First-principles data

amorphous W-Si (10 at.% Si, balance W); DFT-r2SCAN (remark: a learned potential made the glass; some cells are partly ordered; this method failed its lab check); κ_tot at 100 K 2.04 W/m-K; κ_tot at 150 K 2.89 W/m-K; κ_tot at 200 K 3.71 W/m-K; κ_tot at 250 K 4.52 W/m-K; κ_tot at 400 K 6.95 W/m-K; κ_tot at 500 K 8.61 W/m-K
amorphous W0.71Ni0.29; DFT-r2SCAN (remark: a learned potential made the glass; some cells are partly ordered; this method failed its lab check); κ_tot at 600 K 11.5 W/m-K
amorphous Ta75N25; DFT-r2SCAN (remark: a learned potential made the glass; some cells are partly ordered; this method failed its lab check); κ_tot at 600 K 7.98 W/m-K
amorphous Zr0.54Nb0.46; DFT-r2SCAN (remark: a learned potential made the glass; some cells are partly ordered; this method failed its lab check); κ_tot at 100 K 2.49 W/m-K; κ_tot at 150 K 3.53 W/m-K; κ_tot at 200 K 4.53 W/m-K; κ_tot at 250 K 5.51 W/m-K; κ_tot at 400 K 8.47 W/m-K; κ_tot at 500 K 10.5 W/m-K
amorphous Zr0.525Cu0.179Ni0.146Al0.1Ti0.05; DFT-r2SCAN (remark: a learned potential made the glass; this method failed its lab check); κ_tot at 100 K 1.87 W/m-K; κ_tot at 150 K 2.63 W/m-K; κ_tot at 200 K 3.35 W/m-K; κ_tot at 250 K 4.06 W/m-K; κ_tot at 400 K 6.20 W/m-K; κ_tot at 500 K 7.64 W/m-K
amorphous Cu0.59B0.21Pd0.13Zr0.07; DFT-r2SCAN (remark: a learned potential made the glass; this method failed its lab check); κ_tot at 100 K 2.16 W/m-K; κ_tot at 150 K 3.04 W/m-K; κ_tot at 200 K 3.86 W/m-K; κ_tot at 250 K 4.67 W/m-K; κ_tot at 400 K 7.07 W/m-K; κ_tot at 500 K 8.68 W/m-K
amorphous Ni0.5B0.33Mo0.17; DFT-r2SCAN (remark: a learned potential made the glass; this method failed its lab check); κ_tot at 600 K 10.0 W/m-K
amorphous Cu0.74Ti0.26; DFT-r2SCAN (remark: a learned potential made the glass; some cells are partly ordered; this method failed its lab check); κ_tot at 100 K 2.06 W/m-K; κ_tot at 150 K 2.92 W/m-K; κ_tot at 200 K 3.72 W/m-K; κ_tot at 250 K 4.50 W/m-K; κ_tot at 400 K 6.82 W/m-K; κ_tot at 500 K 8.37 W/m-K
amorphous W-B-Ir (40 at.% B and 10 at.% Ir, balance W); DFT-r2SCAN (remark: a learned potential made the glass; this method failed its lab check); κ_tot at 600 K 8.96 W/m-K
amorphous W40Ni30P20B10; DFT-r2SCAN (remark: a learned potential made the glass; this method failed its lab check); κ_tot at 100 K 1.63 W/m-K; κ_tot at 150 K 2.31 W/m-K; κ_tot at 200 K 2.95 W/m-K; κ_tot at 250 K 3.60 W/m-K; κ_tot at 400 K 5.55 W/m-K; κ_tot at 500 K 6.87 W/m-K
amorphous Zr0.65Au0.13Ni0.12Si0.1; DFT-r2SCAN (remark: a learned potential made the glass; this method failed its lab check); κ_tot at 600 K 8.82 W/m-K
amorphous W0.58Ta0.37Y0.05; DFT-r2SCAN (remark: a learned potential made the glass; some cells are partly ordered; this method failed its lab check); κ_tot at 600 K 10.6 W/m-K
amorphous Ni0.63Si0.2B0.17; DFT-r2SCAN (remark: a learned potential made the glass; this method failed its lab check); κ_tot at 100 K 2.03 W/m-K; κ_tot at 150 K 2.90 W/m-K; κ_tot at 200 K 3.71 W/m-K; κ_tot at 250 K 4.51 W/m-K; κ_tot at 400 K 6.89 W/m-K; κ_tot at 500 K 8.48 W/m-K
amorphous Ta0.61Zr0.26N0.13; DFT-r2SCAN (remark: a learned potential made the glass; some cells are partly ordered; this method failed its lab check); κ_tot at 600 K 9.08 W/m-K
amorphous W-Si-P (20 at.% Si and 10 at.% P, balance W); DFT-r2SCAN (remark: a learned potential made the glass; this method failed its lab check); κ_tot at 600 K 9.08 W/m-K
amorphous Ti57Cu33B10; DFT-r2SCAN (remark: a learned potential made the glass; this method failed its lab check); κ_tot at 600 K 8.39 W/m-K
amorphous W-Zr (25 at.% Zr, balance W); DFT-r2SCAN (remark: a learned potential made the glass; some cells are partly ordered; this method failed its lab check); κ_tot at 100 K 2.15 W/m-K; κ_tot at 150 K 3.05 W/m-K; κ_tot at 200 K 3.91 W/m-K; κ_tot at 250 K 4.77 W/m-K; κ_tot at 400 K 7.37 W/m-K; κ_tot at 500 K 9.13 W/m-K
amorphous Zr54Cu46; DFT-r2SCAN (remark: a learned potential made the glass; this method failed its lab check); κ_tot at 600 K 9.66 W/m-K
amorphous W0.5B0.27Ta0.15Si0.08; DFT-r2SCAN (remark: a learned potential made the glass; this method failed its lab check); κ_tot at 100 K 1.76 W/m-K; κ_tot at 150 K 2.49 W/m-K; κ_tot at 200 K 3.19 W/m-K; κ_tot at 250 K 3.88 W/m-K; κ_tot at 400 K 5.96 W/m-K; κ_tot at 500 K 7.39 W/m-K
amorphous Zr0.67W0.28Al0.05; DFT-r2SCAN (remark: a learned potential made the glass; some cells are partly ordered; this method failed its lab check); κ_tot at 600 K 10.8 W/m-K
amorphous Cu0.31Zr0.27Zn0.26Si0.16; DFT-r2SCAN (remark: a learned potential made the glass; some cells are partly ordered; this method failed its lab check); κ_tot at 100 K 1.65 W/m-K; κ_tot at 150 K 2.32 W/m-K; κ_tot at 200 K 2.96 W/m-K; κ_tot at 250 K 3.58 W/m-K; κ_tot at 400 K 5.45 W/m-K; κ_tot at 500 K 6.70 W/m-K
amorphous Zr0.69W0.19B0.07P0.05; DFT-r2SCAN (remark: a learned potential made the glass; this method failed its lab check); κ_tot at 100 K 1.89 W/m-K; κ_tot at 150 K 2.69 W/m-K; κ_tot at 200 K 3.45 W/m-K; κ_tot at 250 K 4.22 W/m-K; κ_tot at 400 K 6.52 W/m-K; κ_tot at 500 K 8.07 W/m-K
amorphous W0.51B0.36Zr0.13; DFT-r2SCAN (remark: a learned potential made the glass; this method failed its lab check); κ_tot at 100 K 1.62 W/m-K; κ_tot at 150 K 2.31 W/m-K; κ_tot at 200 K 2.97 W/m-K; κ_tot at 250 K 3.63 W/m-K; κ_tot at 400 K 5.56 W/m-K; κ_tot at 500 K 6.85 W/m-K
amorphous W0.62Ta0.27Ni0.11; DFT-r2SCAN (remark: a learned potential made the glass; some cells are partly ordered; this method failed its lab check); κ_tot at 600 K 11.2 W/m-K